formula, symmetry, functional, shear modulus μ [GPa], tensile modulus [GPa], ν, calculated density [g/cm³], inverse volume compressibility [GPa], A^U
AlC₂Nb₄Sb, No. 187, DFT-r2SCAN, 107, 267, 0.25, 7.41, 179, 0.18
O₆RuSbSc, No. 102, DFT-r2SCAN, 100, 261, 0.30, 5.86, 215, 1.5
Al₂K₃O₁₂P₃, No. 33, DFT-r2SCAN, 21.7, 53.8, 0.24, 2.44, 33.0, 0.41
Ba4Sr2Pd, C2/m, DFT-r2SCAN, 6.2, 15.5, 0.26, 3.54, 10.6, 0.84